SnGeSe2, two-dimensional crystal, uniaxial Δa/a_0 = +2%, with a the shortest lattice vector | DFT (PBE) | lateral strain ε_lat (in-plane) -1.741 %